Calculated properties

Task: estimate the ωB97X-D3(BJ) result for gaseous Ir(acac)(C2H4)⁺ (doublet, cation of: (acetylacetonato)(ethylene)iridium).
Answer: min. Ir-O distance (centre to ligand) 1.937 Å, center-to-ligand d_max(Ir–O) 1.982 Å, r(Ir-C) (center to ligand) 2.142 Å, smallest C2H4-Ir-O angle 89 degrees, largest C2H4-Ir-O angle 176 degrees and angle O-Ir-O 95 degrees

Task: estimate the ωB97X-D3(BJ) result for gaseous IrO(OH) (name: hydroxooxoiridium).
Answer: min. Ir-O distance (centre to ligand) 1.649 Å, center-to-ligand d_max(Ir–O) 1.784 Å and angle O-Ir-O 174 degrees

Task: estimate the ωB97X-D3(BJ) result for gaseous Ir(hfac)(C2H4)⁺ (doublet, cation of: (ethylene)(hexafluoroacetylacetonato)iridium).
Answer: min. Ir-O distance (centre to ligand) 1.939 Å, center-to-ligand d_max(Ir–O) 2.002 Å, r(Ir-C) (center to ligand) 2.153 Å, smallest C2H4-Ir-O angle 90 degrees, largest C2H4-Ir-O angle 177 degrees and angle O-Ir-O 94 degrees

Q: What does ωB97X-D3(BJ) give for gaseous Ir(thd)(CO) (name: carbonyl(2,2,6,6-tetramethyl-3,5-heptanedionato)iridium)?
A: The min. Ir-O distance (centre to ligand) is 1.947 Å, the center-to-ligand d_max(Ir–O) is 2.009 Å, the r(Ir-C) (center to ligand) is 1.833 Å, the C-Ir-O bond angle (min.) is 91 degrees, the θ_max(C–Ir–O) is 176 degrees and the angle O-Ir-O is 94 degrees.